First-principles data

formula; space group; system; theory; theoretical band gap [eV]
PdBiSb(100) surface; No. 2; 8.0 Å thick; LDA; 0.0